Calculated properties

formula; symmetry; system; functional; specific surface energy [J/m^2]
NbCo4Al5; P4/mmm, tetragonal; (1 1 0) surface, 6.0 Å film; GGA-PBEsol; 2.38